First-principles data

Compound & Case & Theory & Remark & Stable charge state at the VBM of Si0.75Ge0.25 [e] & Charge state with the lowest formation energy for EF at the CBM of Si0.75Ge0.25 [e] \\
\hline
O interstitial near the interface of SiO2 and Si0.75Ge0.25(110) strained to Si & site in a-SiO2 at 3.3 Å from interface no. 1, coordinated by 2 Si in the 0 state and by 2 Si in the -2 state & HSE06 & one site in one model; shallow levels aren't counted; its rebonding leaves an atom further out short of a bond & 0.00 & -1 \\
N on Si's site near the interface of pseudomorphic Si0.75Ge0.25 on Si(001) & 7.9 Å into the Si0.75Ge0.25 from interface 1 & TASK & one site in one model; shallow levels aren't counted & 0.00 & -1 \\